Simulation summary

Compound; System; Theory; Remark; Result
gaseous SbOCl; name: chlorooxoantimony; G0W0@ωB97X-D3(BJ)//ωB97X-D3(BJ); not checked against measurements; "binding energy of occupied level 8 (counted from the highest, with levels of like energy grouped) 25.1 eV; binding energy of occupied level 9 (counted from the highest, with levels of like energy grouped) 28.2 eV"
gaseous InF3(thf); name: trifluoro(tetrahydrofuran)indium; G0W0@ωB97X-D3(BJ)//ωB97X-D3(BJ); not checked against measurements; "binding energy of occupied level 8 (counted from the highest, with levels of like energy grouped) 14.3 eV; binding energy of occupied level 9 (counted from the highest, with levels of like energy grouped) 15.4 eV; binding energy of occupied level 10 (counted from the highest, with levels of like energy grouped) 15.8 eV; binding energy of occupied level 11 (counted from the highest, with levels of like energy grouped) 16.2 eV; binding energy of occupied level 12 (counted from the highest, with levels of like energy grouped) 16.5 eV; binding energy of occupied level 13 (counted from the highest, with levels of like energy grouped) 18.3 eV"
gaseous BBr2I; name: dibromoiodoborane; G0W0@ωB97X-D3(BJ)//ωB97X-D3(BJ); not checked against measurements; "binding energy of occupied level 8 (counted from the highest, with levels of like energy grouped) 21.8 eV; binding energy of occupied level 9 (counted from the highest, with levels of like energy grouped) 24.5 eV; binding energy of occupied level 10 (counted from the highest, with levels of like energy grouped) 25.5 eV"
gaseous MgCl(NHMe); name: chloro(methylamido)magnesium; G0W0@ωB97X-D3(BJ)//ωB97X-D3(BJ); not checked against measurements; "binding energy of occupied level 8 (counted from the highest, with levels of like energy grouped) 21.2 eV; binding energy of occupied level 9 (counted from the highest, with levels of like energy grouped) 24.0 eV; binding energy of occupied level 10 (counted from the highest, with levels of like energy grouped) 26.3 eV"
gaseous Ga(OAc)3; name: tris(acetato)gallium; G0W0@ωB97X-D3(BJ)//ωB97X-D3(BJ); not checked against measurements; "binding energy of occupied level 8 (counted from the highest, with levels of like energy grouped) 14.7 eV; binding energy of occupied level 9 (counted from the highest, with levels of like energy grouped) 14.8 eV; binding energy of occupied level 10 (counted from the highest, with levels of like energy grouped) 16.1 eV; binding energy of occupied level 11 (counted from the highest, with levels of like energy grouped) 16.2 eV; binding energy of occupied level 12 (counted from the highest, with levels of like energy grouped) 16.3 eV; binding energy of occupied level 13 (counted from the highest, with levels of like energy grouped) 16.7 eV"
gaseous GaMe2(O2CH); name: (formato)dimethylgallium; G0W0@ωB97X-D3(BJ)//ωB97X-D3(BJ); not checked against measurements; "binding energy of occupied level 8 (counted from the highest, with levels of like energy grouped) 17.2 eV; binding energy of occupied level 9 (counted from the highest, with levels of like energy grouped) 20.6 eV; binding energy of occupied level 10 (counted from the highest, with levels of like energy grouped) 22.0 eV; binding energy of occupied level 11 (counted from the highest, with levels of like energy grouped) 22.3 eV; binding energy of occupied level 12 (counted from the highest, with levels of like energy grouped) 26.0 eV; binding energy of occupied level 13 (counted from the highest, with levels of like energy grouped) 30.8 eV"
gaseous InF(OH)2; name: fluorodihydroxoindium; G0W0@ωB97X-D3(BJ)//ωB97X-D3(BJ); not checked against measurements; "binding energy of occupied level 8 (counted from the highest, with levels of like energy grouped) 25.5 eV; binding energy of occupied level 9 (counted from the highest, with levels of like energy grouped) 26.0 eV; binding energy of occupied level 10 (counted from the highest, with levels of like energy grouped) 30.9 eV; binding energy of occupied level 11 (counted from the highest, with levels of like energy grouped) 34.8 eV"
gaseous TeOF2; name: difluorooxotellurium; G0W0@ωB97X-D3(BJ)//ωB97X-D3(BJ); not checked against measurements; "binding energy of occupied level 8 (counted from the highest, with levels of like energy grouped) 16.8 eV; binding energy of occupied level 9 (counted from the highest, with levels of like energy grouped) 17.5 eV; binding energy of occupied level 10 (counted from the highest, with levels of like energy grouped) 21.4 eV; binding energy of occupied level 11 (counted from the highest, with levels of like energy grouped) 29.8 eV; binding energy of occupied level 12 (counted from the highest, with levels of like energy grouped) 37.2 eV"